Calculated properties

[ωB97X-D3(BJ)] the gas-phase abstraction InCl3 + SiH3 → InCl2 + SiH3Cl: Hirshfeld partial charge on the In atom of the first product = 0.52 e, d(Si–Cl) of the new bond in the second product = 2.05 Å, MBO(Si–Cl) for the new bond in the second product = 1.13, Hirshfeld charge at the Si center of the second product = 0.34 e